crystal; space group; case; theory; remark; formation energy [eV/atom]; measured
AcHClI; R3m; -; PET-MAD-S 1.6+D3(BJ) (machine-learned potential); -; -1.86; -
GeScBiS₂Te₂; Pmm2; 2 + 2 superlattice; PET-MAD-S 1.6 (machine-learned potential); -; -0.67; -
Lu2H2ClI3; P3m1; -; rVV10; -; -1.47; -
NaAgCdSeS; P3m1; 3 + 3 superlattice; PET-OMAD-S (machine-learned potential); -; -0.58; -
V₂SnSb; Pmmm; 1 + 1 superlattice; LAK; doubtful: it includes the strain energy of another functional's geometry; -0.06; -
δ-Pd₂Al₃; P-3m1; -; r2SCAN; -; -0.82; -
ordered CuAl₀.₅In₀.₅Br₄; C2; 1 + 1 superlattice; r2SCAN; -; -1.01; -
Ti₄Co; I4/m; -; MACE-MPA-0 (machine-learned potential); -; -0.18; -
Mo₂RhCu₅; Amm2; -; PET-OMat-S (machine-learned potential); -; 0.25; -
AlSiP; P3m1; -; PBEsol; -; -0.33; -
BeGa₂Te₄; I-4; -; PBEsol; -; -0.31; -
Cd₃Zn₃SeSTe₄; P1; 2 + 2 superlattice; r2SCAN; -; -0.60; -
HfZrCN; P-6m2; 2 + 2 superlattice; LAK; doubtful: it includes the strain energy of another functional's geometry; -1.43; -
SrCaPd₂Ga; C2; 1 + 1 superlattice; GAM; doubtful: it includes the strain energy of another functional's geometry; -0.45; -
ZrSnGe₂O₈; Cmmm; 1 + 1 superlattice; MACE-MPA-0 (machine-learned potential); -; -2.14; -
ordered MnFe₂Sn₀.₅Si₀.₅; P4/nmm; 2 + 2 superlattice; rMS-RPBEl; doubtful: it includes the strain energy of another functional's geometry; -0.12; -
Sc₂AuCd; P4/mmm; -; r2SCAN+SOC; -; -0.64; -
CrRu₃Zn₂; P4/mmm; -; SCAN+rVV10; doubtful: it includes the strain energy of another functional's geometry; 0.09; -
CaHgGe; P6₃/mmc; -; r2SCAN; -; -0.51; -
BaSrAu₃Al₄As; Pmm2; 1 + 1 superlattice; optB88-vdW; doubtful: it includes the strain energy of another functional's geometry; -0.70; -
PtAuAg₂; R-3m; 1 + 1 superlattice; r2SCAN; -; -0.07; -
Hf₂TiN; Cmmm; -; OFR2; doubtful: it includes the strain energy of another functional's geometry; -0.94; -
MnCuCo4Sn2; P4/mmm; 2 + 2 superlattice; r2SCAN; doubtful: it relaxed to a cell whose proportions differ from the given one's by over 8%; 0.09; -
ordered ZrS₁.₂₅Se₀.₅Te₀.₂₅; P3m1; -; rev-vdW-DF2; -; -1.51; -
Bi₂TaVO₈; P2/c; 2 + 2 superlattice; PBEsol; -; -2.08; -
W₄Ir₂PtAg; Pmm2; -; SevenNet-0 (machine-learned potential); -; -0.13; -
Bi4TeSeS; R3m; 1 + 1 superlattice; HSE06+D3(BJ); -; -0.28; -
chalcopyrite cadmium silicon diphosphide; -; -; r2SCAN; -; -0.28; formation enthalpy -108.8 kJ/mol
Mg₂CoZn₃; R-3m; -; MACE-MPA-0 (machine-learned potential); -; -0.15; -
Mg₄La₆GaSn; Cmmm; 1 + 1 superlattice; HSE06; doubtful: it includes the strain energy of another functional's geometry; -0.38; -
YCo₂Si; Cmcm; -; r2SCAN; -; -0.50; -
Mg2Ag3Hg; P-3m1; -; LDA; doubtful: it includes the strain energy of another functional's geometry; -0.20; -